DFT results

We ran PBE+D3(BJ) on SbAsS3 (Pmn21) and found that its average electron effective mass is 0.40 m_0.
We ran LDA on TiCrN₂ (P4/mmm) and found that its density of states within about 0.2 eV of the Fermi energy is 0.636 states/eV per atom, its Fermi-surface average of v_F is 3.548 10⁵ m/s, its spin polarisation near the Fermi level is 33.92 % and its largest atomic spin magnetic moment is 2.083 μ_B.
We ran r2SCAN on Al₂PAs (R3m) (remark: doubtful: it includes the strain energy of another functional's geometry) and found that its ΔH_f is -0.68 eV atom⁻¹.
When a freestanding sheet of SnSSe is calculated with HSE06, the calculated largest gap near E_F is 1.665 eV and the calculated electronic gap between occupied and empty levels is 1.665 eV.
We ran PBE on the (11-20) surface of TiS (P-6m2) (11.2 Å film) and found that its work function φ is 3.51 eV.
When a MgZnO₂(112̄0) slab (P3m1) (6.6 Å film) is calculated with PBE, the ⟨d_NN⟩ is 1.925 Å, the distance between the top and bottom atomic planes of the slab is 4.983 Å and the separation of the closest pair of atoms is 1.885 Å.
We ran PBE on a film with its surfaces parallel to the (010) planes of PtNiGeSi (about 12 Å thick) and found that its work function φ is 4.69 eV.
When Ti₂Cd (I4/mmm) is calculated with PBE, the ΔH_f is -0.07 eV atom⁻¹.